DFT results

Compound & System & Method & Cl-Si-I angle [degrees] \\
\hline
gaseous SiClBr2I & name: dibromochloroiodosilane & ωB97X-D3(BJ) & 110 \\